At the RPBE//rev-vdW-DF2 level, H adatom on Ir(111) precovered with 3.9 CH per nm² (in-plane cell area 1.03 nm²) (remark: the same calculation in rev-vdW-DF2 missed its lab check on clean surfaces) shows a formation energy with H2(g) as the reference state of -0.29 eV and a ΔΔE_ads vs. clean surface (positive = weaker binding) of 0.09 eV.
At the LAK on r2SCAN geometries level, a Zn atom (bonded to 4 O; 3.80 Å from the defect) at interstitial H (charge +1; as a hydroxyl; nearest metals Zn at 2.5 Å, Zn at 2.5 Å, Zn at 2.6 Å, Zn at 2.6 Å and Zn at 2.6 Å) in amorphous In-Zn oxide (In:Zn = 1:3) (remark: such values missed their lab check; a learned potential made the glass; includes a lasting rearrangement of the glass) shows a C_Q(⁶⁷Zn) of -10.2 MHz.
At the r2SCAN (VASP) level, interstitial Cu at the I3 (T2) stacking fault on (0001) in silicon in P63/mmc, hexagonal (charge state +1) shows a Bader charge of Cu at the lowest-energy site in or adjacent to the fault of 0.2 e, a closest copper–silicon contact at the energetically preferred site in or adjoining the fault of 2.411 Å, a net atomic charge of Cu from Bader analysis, far from the fault of -0.1 e and a d_min(Cu–Si) far from the fault of 2.345 Å.
According to HSE06, a gallium monovacancy in wurtzite gallium nitride in P63mc, hexagonal (charge 0, spin 3/2, about C3v symmetry, nucleus: Ga with 4 N at 1.92 to 1.95 Å, 1.92 Å from the atom with the most spin, mean of 3 alike) has a ⁶⁹Ga quadrupole coupling constant of -6.99 MHz, a η_EFG of 0.57, a net spin within the atom's Voronoi cell of -0.003 electrons, a s-orbital spin population in the atom's PAW sphere of -0.005 electrons, an integrated p spin density inside the atomic PAW sphere of -0.008 electrons and an integrated d spin density inside the atomic PAW sphere of 0.009 electrons.
At the r2SCAN with a full core hole level, an O atom (of a hydroxyl; neighbours Zn at 2.02 Å (which has 4 O), In at 2.13 Å (5 O), In at 2.38 Å (5 O); H at 0.970 Å; 0.97 Å from the defect) at interstitial H (charge +1; as a hydroxyl; nearest metals Zn at 2.5 Å, In at 2.5 Å, Zn at 2.7 Å, In at 2.8 Å and Ga at 3.5 Å) in amorphous oxide with a metal composition of In:Ga:Zn = 3:1:2 (remark: such values missed their lab check; a learned potential made the glass; includes a lasting rearrangement of the glass) shows an O K-edge NEXAFS onset shift referenced to the same atom without the defect of 1.75 eV and a shift of the intensity-weighted mean energy of the O K-edge absorption vs. the same atom with the defect absent of 0.74 eV.
At the r2SCAN+rVV10//rev-vdW-DF2 level, H abstraction from HCOOH* to give COOH* and H* on Ru(0001) bearing 1.3 PhEt per nm² (1.59 nm² cell, PhEt: ethylbenzene) (remark: the same calculation in rev-vdW-DF2 missed its lab check on clean surfaces' barriers; the clean surface's cell may differ in width) shows a coverage-induced shift of the transition-state energy from its clean-surface value, both relative to the gas phase of 0.09 eV.
According to HSE06 (relaxed in HSE06), the nitrogen-on-oxygen substitutional defect in amorphous indium-gallium-zinc oxide (In:Ga:Zn molar ratio of 1:1:4) (site: O, original first shell: 3 Zn at 1.87/1.92/1.93 Å + 1 In at 2.24 Å) (remark: a learned potential made the glass; not checked against measurements, and a related check on crystals missed; one site in one model) has a correlation energy U of -0.09 eV.
According to r2SCAN ΔSCF on r2SCAN+rVV10 geometries, a Ti atom (bonded to 4 Cl, and to 2 N of the surface) of intact adsorbed TiCl4 on bare AlN(10-10) (coverage 1.08 per nm²) (remark: its lab check passed, but had no case like this; partly dissociated, with a bond stretched by over 18%; its calibration, in a metal, may not carry over; less sure, as electrons probably drifted into a level that the hole pulls down; less sure for a transition metal in a compound) has a Ti 2p3/2 core-electron binding energy (CEBE) from the adsorbate-free substrate's vacuum level on a scale anchored to one measured line of 462.23 eV.
According to r2SCAN, substitutional hydrogen on the nitrogen site in Al7InN8 in Cm, monoclinic (ordered alloy, Wyckoff 4b, NN: 3 Al + 1 In, d_avg = 1.92 Å) has a Q_Bader(H), q = +2 of -0.73 e and a Q_Bader(H), q = 0 of -0.88 e.
At the r2SCAN+rVV10 level, the reaction GeH4(g) → GeH3* + H* (dissociative adsorption) at the two atoms of one dimer (bare Si and bare Si) on clean Si0.5Ge0.5(001)-(2×1) at the in-plane lattice constant of Si (−2.0% strain) (A = 2.36 nm² per surface cell) (remark: not checked against measurements; one random arrangement of the alloy) shows an adsorption energy of the reactant before it reacts (negative values mean binding) of -0.56 eV and an E_rxn (product vs. separated reactants) of -2.32 eV.
At the harmonic transition-state theory on r2SCAN+rVV10//rev-vdW-DF2 level, the reaction H2* → 2 H* on Si-terminated tetragonal MoSi2(112) precovered with 14.5 O per nm² (1.24 nm² cell) (remark: the same calculation in rev-vdW-DF2 missed its lab check on clean surfaces' barriers; the surface itself rearranges; the layer has a lower arrangement that the search missed; may include a further rebuilding of the surface) shows a log10(k_f/s⁻¹) at 200 °C of -0.9, a log10(k_f/s⁻¹) at 300 °C of 1.1, a log10(k_f/s⁻¹) at 400 °C of 2.5 and a 300 °C reverse rate constant per site at unit coverages, log10(k/s⁻¹) of -4.9.
According to HSE06, Be on In's site in bixbyite In2O3 in Ia-3 (on the In site with 6 O neighbours at a mean 2.19 Å, net spin 1 μB at charge 0 and 0 μB at charge -1) (remark: the same atoms are lower as another defect; the carrier changes its orbital on the way; the host also self-traps holes; from an extrapolated curve; such barriers missed their lab check, and real ones can be far lower) has a ΔE_b for hole capture, q = -1 (classical, from potential energy curves along the configuration coordinate) of 0.01 eV.